First-principles data

Formula, System, Theory, Remark, Reaction threshold energy from thermochemistry at 0 K [eV]
gas-phase dissociative ionization e⁻ + Ga(NHMe)3 → Ga(NHMe)2⁺ + NHMe + 2 e⁻, -, B2GP-PLYP-D3(BJ)//ωB97X-D3(BJ), not checked against measurements, 9.80
gas-phase dipolar dissociation e⁻ + Ga(GeH3)Cl2 → GaCl2⁻ + GeH3⁺ + e⁻, -, CCSD(T)//ωB97X-D3(BJ), not checked against measurements, 7.76
gas-phase ion-pair formation e⁻ + Si(NMe2)(OMe)2 → Si(NMe2)(OMe)⁺ + OCH3⁻ + e⁻, -, r²SCAN-D4//ωB97X-D3(BJ), not checked against measurements, 9.20
reaction MoF5(OH)(g) + e⁻ → MoF5(g) + OH⁻(g), -, PBE0-D3(BJ)//ωB97X-D3(BJ), not checked against measurements, 1.15
the gas-phase dissociative electron attachment e⁻ + CoCl(CO)2 → Co(CO)2⁻ + Cl, -, r²SCAN-D4//ωB97X-D3(BJ), not checked against measurements; a ground state's spin is unsure, 2.86
electron-impact polar dissociation of PtH gas to H⁻ + Pt⁺, -, ωB97M-V//ωB97X-D3(BJ), not checked against measurements, 11.33
gas-phase dissociative ionization e⁻ + Ir(allyl)(CO)2 → Ir(allyl)(CO)⁺ + CO + 2 e⁻, -, PBE0-D3(BJ)//ωB97X-D3(BJ), not checked against measurements, 10.13
electron-impact cracking of SiF2BrI gas to SiF2Br⁺ + I + 2e⁻, -, CCSD(T)//ωB97X-D3(BJ), not checked against measurements, 11.57
dissociative ionization of gaseous ZrCl3I into ZrCl2I + Cl⁺ + 2 e⁻ by electron impact, -, B2GP-PLYP-D3(BJ)//ωB97X-D3(BJ), not checked against measurements, 17.83
dissociative attachment process e + NbOBr2 → Br⁻ + NbOBr in the gas phase, -, ωB97M-V//ωB97X-D3(BJ), not checked against measurements, 0.82
gas-phase dissociative ionization e⁻ + TeMeBr → TeBr + CH3⁺ + 2 e⁻, -, ωB97M-V//ωB97X-D3(BJ), not checked against measurements, 11.91
H-loss channel forming SiH(CF3)⁻ in DEA to gaseous SiH2(CF3), -, PBE0-D3(BJ)//ωB97X-D3(BJ), not checked against measurements, 1.05
the gas-phase dissociative ionization e⁻ + Zr(vinyl)4 → Zr(vinyl)3 + C2H3⁺ + 2 e⁻, -, B2GP-PLYP-D3(BJ)//ωB97X-D3(BJ), not checked against measurements, 11.90
the gas-phase dissociative electron attachment e⁻ + MgMe2 → MgMe⁻ + CH3, -, CCSD(T)//ωB97X-D3(BJ), not checked against measurements, 1.81
"dissociative electron ionisation of isolated Sb(CF3) (products: Sb⁺, CF3, 2 e⁻)", -, r²SCAN-D4//ωB97X-D3(BJ), not checked against measurements; an atom's spin-orbit lowering may be too small, 10.83
the gas-phase dissociative electron attachment e⁻ + Nb(O)Me2 → NbMe2 + O⁻, -, B2GP-PLYP-D3(BJ)//ωB97X-D3(BJ), not checked against measurements, 6.59
gas-phase dissociative electron attachment e⁻ + InMeBr2 → InBr2 + CH3⁻, -, B2GP-PLYP-D3(BJ)//ωB97X-D3(BJ), not checked against measurements, 2.57
gas-phase ion-pair dissociation e⁻ + GeF2Cl → GeFCl⁺ + F⁻ + e⁻, -, PBE0-D3(BJ)//ωB97X-D3(BJ), not checked against measurements, 10.42
gas-phase dissociative electron attachment e⁻ + n-Si4H10 → SiH3SiHSiH2SiH3 + H⁻, parent molecule: tetrasilane, ωB97M-V//ωB97X-D3(BJ), not checked against measurements, 2.90
electron-impact cracking of SbH2Cl gas to SbH2⁺ + Cl + 2e⁻, -, B2GP-PLYP-D3(BJ)//ωB97X-D3(BJ), not checked against measurements, 11.77
the gas-phase dissociative ionization e⁻ + Ga(hfac) → Ga⁺ + hfac + 2 e⁻, hfac: hexafluoroacetylacetonato, B2GP-PLYP-D3(BJ)//ωB97X-D3(BJ), not checked against measurements, 10.78
the gas-phase dissociative electron attachment e⁻ + Mo(C6H6)(CO) → Mo(C6H6)⁻ + CO, -, ωB97M-V//ωB97X-D3(BJ), not checked against measurements, 1.45
gas-phase dissociative electron attachment e⁻ + SiF(OEt) → Si(OEt)⁻ + F, -, PBE0-D3(BJ)//ωB97X-D3(BJ), not checked against measurements, 5.74
the gas-phase dissociative ionization e⁻ + TiF(OH)3 → TiF(OH)2 + OH⁺ + 2 e⁻, -, CCSD(T)//ωB97X-D3(BJ), not checked against measurements, 17.52